Relaxed structures from a DFT study of MoCl5 adsorbed on bare Pt(111)

They can include metastable forms and reference structures, such as a clean host or a free molecule. Learned potentials proposed many of the starting structures, and made any amorphous part.

A slab (Cl5MoPt64, net moment 0.9 μB), relaxed in rev-vdW-DF2 with the first 32 atoms held:
70
Lattice="11.1835 0 0 -5.5917 9.6852 0 0 0 28.2044" pbc="T T F"
Pt 0 1.615 5.037
Pt 2.796 1.615 5.037
Pt 5.591 1.615 5.037
Pt 8.388 1.615 5.037
Pt -1.398 4.035 5.037
Pt 1.398 4.035 5.037
Pt 4.193 4.035 5.037
Pt 6.99 4.035 5.037
Pt -2.796 6.457 5.037
Pt 0 6.457 5.037
Pt 2.796 6.457 5.037
Pt 5.592 6.457 5.037
Pt -4.193 8.878 5.037
Pt -1.398 8.878 5.037
Pt 1.398 8.878 5.037
Pt 4.193 8.878 5.037
Pt 1.398 0.807 7.319
Pt 4.193 0.807 7.319
Pt 6.99 0.807 7.319
Pt 9.786 0.807 7.319
Pt 0 3.228 7.319
Pt 2.796 3.228 7.319
Pt 5.592 3.228 7.319
Pt 8.388 3.228 7.319
Pt -1.398 5.65 7.319
Pt 1.398 5.65 7.319
Pt 4.193 5.65 7.319
Pt 6.99 5.65 7.319
Pt -2.796 8.07 7.319
Pt 0 8.07 7.319
Pt 2.796 8.07 7.319
Pt 5.592 8.07 7.319
Pt 1.393 2.411 9.548
Pt 5.574 0.005 9.568
Pt 8.391 0.012 9.552
Pt -1.401 2.445 9.586
Pt 4.184 2.431 9.567
Pt 6.992 2.433 9.562
Pt 5.587 4.848 9.57
Pt -2.785 4.858 9.648
Pt -0.01 4.851 9.577
Pt 2.791 4.867 9.591
Pt 6.989 7.245 9.604
Pt -1.431 7.274 9.622
Pt 1.378 7.269 9.572
Pt 4.154 7.256 9.626
Pt -2.788 9.67 9.618
Pt 5.587 9.67 9.552
Pt 1.421 3.985 11.817
Pt 0.013 6.444 11.841
Pt 1.418 8.946 11.81
Pt -0.001 1.58 11.854
Pt 2.776 1.644 11.874
Pt 8.365 1.614 11.871
Pt 5.59 1.665 11.851
Pt -1.406 3.967 11.939
Pt 4.182 4.044 11.875
Pt 6.938 4.035 11.869
Pt 5.538 6.461 11.872
Pt -4.252 8.9 11.87
Pt 4.183 8.9 11.883
Pt -2.838 6.478 12.031
Pt 2.735 6.482 12.008
Pt -1.42 8.973 11.954
Mo -0.76 6.519 14.17
Cl -0.89 4.09 14.284
Cl 1.843 6.504 14.269
Cl -0.861 8.93 14.3
Cl -3.136 6.524 14.439
Cl -0.418 6.47 16.463

A slab (Cl5MoPt64, net moment 1.1 μB), relaxed in vdW-DF2 with the first 32 atoms held:
70
Lattice="11.6431 0 0 -5.8215 10.0832 0 0 0 29.3636" pbc="T T F"
Pt 0 1.681 5.243
Pt 2.911 1.681 5.243
Pt 5.821 1.681 5.243
Pt 8.732 1.681 5.243
Pt -1.456 4.201 5.243
Pt 1.456 4.201 5.243
Pt 4.366 4.201 5.243
Pt 7.277 4.201 5.243
Pt -2.911 6.722 5.243
Pt 0 6.722 5.243
Pt 2.911 6.722 5.243
Pt 5.821 6.722 5.243
Pt -4.366 9.243 5.243
Pt -1.456 9.243 5.243
Pt 1.456 9.243 5.243
Pt 4.366 9.243 5.243
Pt 1.456 0.84 7.62
Pt 4.366 0.84 7.62
Pt 7.277 0.84 7.62
Pt 10.188 0.84 7.62
Pt 0 3.361 7.62
Pt 2.911 3.361 7.62
Pt 5.821 3.361 7.62
Pt 8.732 3.361 7.62
Pt -1.456 5.882 7.62
Pt 1.456 5.882 7.62
Pt 4.366 5.882 7.62
Pt 7.277 5.882 7.62
Pt -2.911 8.402 7.62
Pt 0 8.402 7.62
Pt 2.911 8.402 7.62
Pt 5.821 8.402 7.62
Pt 1.075 2.297 9.961
Pt 3.95 2.304 9.979
Pt 6.867 2.293 9.993
Pt 9.781 2.325 10.004
Pt -0.435 4.84 10.037
Pt 5.391 4.814 10.003
Pt -1.859 7.307 10.047
Pt 1.046 7.32 10.024
Pt 3.965 7.345 9.997
Pt 6.894 7.263 10.043
Pt 5.455 9.85 9.964
Pt -0.392 9.857 9.977
Pt 2.524 9.86 9.981
Pt 8.316 4.784 10.106
Pt 2.468 4.877 10.07
Pt -3.277 9.776 10.052
Pt 10.748 1.105 12.413
Pt 1.992 1.153 12.44
Pt 4.929 1.224 12.423
Pt 7.825 1.163 12.437
Pt 0.574 3.563 12.395
Pt 6.313 3.668 12.435
Pt 3.44 8.737 12.443
Pt 6.287 8.741 12.441
Pt 0.606 8.803 12.381
Pt 9.315 3.6 12.502
Pt 3.437 3.65 12.451
Pt 4.778 6.198 12.455
Pt 7.646 6.23 12.526
Pt -0.946 6.263 12.533
Pt -2.37 8.846 12.514
Pt 1.878 6.12 12.588
Cl -1.625 3.7 15.022
Mo -1.483 6.163 14.993
Cl 1.158 6.213 15.017
Cl -1.709 8.674 14.969
Cl 7.703 6.138 15.07
Cl -1.177 6.292 17.319
